DFT results

LiAu2Sb2 [I4/mmm], external pressure of 1 GPa by PET-OMat-S (machine-learned potential) → volume 25 Å^3/atom
NiCuAl [P3m1] by MACE-MPA-0 (machine-learned potential) → GH 48.40 GPa, isotropic Young's modulus in the Voigt–Reuss–Hill (VRH) scheme 129.3 GPa, c11 197.8 GPa, c12 89.93 GPa, c13 86.65 GPa, c33 264.6 GPa
cubic perovskite BaTiO3 by rSCAN → calculated E_gap 2.1 eV; vs experiment: band gap = 3.41 eV (thermal gap from high-temperature equilibrium conductivity (above 600 C), conductivity minimum vs PO2)
Ga2AlP3 [Imm2] by HSE06@PBE → calculated minimum direct band gap 2.723 eV
Sn2GeSiO6 [R3] by MACE-MPA-0 (machine-learned potential) (remark: without LO-TO splitting) → top zone-centre optical mode 688 1/cm
MgO by DFT-PBE → Voigt-Reuss-Hill Poisson ratio ν_VRH 0.188, speed of sound (longitudinal, polycrystalline) 9.454 km/s, polycrystalline shear wave velocity 5.859 km/s, Debye temperature from elastic constants 905.7 K; vs experiment: Poisson's ratio = 0.18 (298 K), longitudinal speed of sound = 9.5 km/s (298 K), transverse speed of sound = 6.041 km/s (periclase, single crystal, 298 K, isotropic average from single-crystal data), Debye temperature = 950 K (cubic, single crystal)
YSc2InN4 [P2/m], +0.5% uniaxial strain along [001] by DFT-r2SCAN → calculated E_gap 1.2 eV
NiCo5Pd2 [P3m1], +3% (0001) biaxial strain by DFT (LDA) → εzz (z normal to the (0001) plane) -2.189 %
Al3P2As [Cm] by PET-OMat-S (machine-learned potential) → bulk modulus B0 77 GPa
MgHgZn2Te4 [P-4m2] by DFT-HSE06 → calculated E_gap 1.6 eV
Si2GeSn [P-4m2], -2% uniaxial deformation along [001] by DFT-PBEsol → lowest ω_opt(Γ) (< 0 if imaginary) 68.18 1/cm
TiWO5 [Pmm2] by DFT-r2SCAN (remark: doubtful: it includes the strain energy of another functional's geometry) → formation energy from the elements -2.6 eV/atom